First-principles data

formula  symmetry  case  theory  energy relative to the Cm order [meV/atom]
Zn4S2SeTe  P1  P1 ordered phase, 50% dissimilar pairs  DFT (PBE)  6.332